Simulation summary

SrFeF6 in R-3 by PBEsol (remark: doubtful: two programs disagree under PBEsol) => magnetic moment 0.5 μB/atom